DFT results

When ordered Mg₀.₅Hg₀.₅S (Pmc2₁, #26) is calculated with r²SCAN (remark: signs depend on the cell's orientation), the Pockels coefficient (r33) is 6.51 pm/V, the Pockels coefficient (r23) is -4.10 pm/V, the Pockels coefficient (r51) is -3.94 pm/V, the Pockels coefficient (r42) is -2.05 pm/V and the Pockels coefficient (r13) is -1.90 pm/V.
We ran r²SCAN on La₂AgInS₅ (Cmc2₁, #36) (remark: signs depend on the cell's orientation) and found that its Pockels coefficient (r51) is -1.59 pm/V, its Pockels coefficient (r23) is -1.00 pm/V, its Pockels coefficient (r13) is -0.99 pm/V, its Pockels coefficient (r33) is 0.23 pm/V and its Pockels coefficient (r42) is 0.01 pm/V.
We ran r²SCAN on Zn₃Al₂SeS₅ (R3, #146) (remark: signs depend on the cell's orientation) and found that its Pockels coefficient (r51) is 0.90 pm/V, its Pockels coefficient (r13) is 0.76 pm/V, its Pockels coefficient (r11) is 0.64 pm/V, its Pockels coefficient (r33) is -0.64 pm/V, its Pockels coefficient (r41) is 0.12 pm/V and its Pockels coefficient (r22) is -0.04 pm/V.
We ran r2SCAN and r2SCAN+rVV10 on CdIn₄P₄S (R3m, #160) (remark: signs depend on the cell's orientation) and found that its Pockels coefficient (r33) is -3.06 pm/V, its Pockels coefficient (r22) is 2.35 pm/V, its Pockels coefficient (r51) is 1.82 pm/V and its Pockels coefficient (r13) is 1.77 pm/V.